Calculated properties

Crystal & Symmetry & System & Functional & Remark & Result \\
\hline
ordered AlSb$_{0.25}$P$_{0.75}$ & P$\bar{4}$3m & - & PET-OMAD-S (machine-learned potential) & - & empirical-model Hv 5.544 GPa; polycrystalline longitudinal sound velocity 6.368 km s⁻¹; v$_t$ (polycrystal) 3.503 km s⁻¹; Debye temperature (elastic) 412.5 K \\
MoSSe & - & ultrathin sheet & rSCAN & doubtful & electron affinity (EA) 4.69 eV \\